Simulation summary

| Compound | Space group | Theory | Result |
|---|---|---|---|
| intermetallic AlAgZn | P-6m2 | LAK | density of states within about 0.2 eV of the Fermi energy 0.366 states/eV per atom |
| NbS$_{2}$ (niobium disulphide) | R-3m | optB86b-vdW | density of states within about 0.2 eV of the Fermi energy 0.597 states/eV per atom; Fermi-surface average of v$_{F}$ 4.353 10⁵ m/s |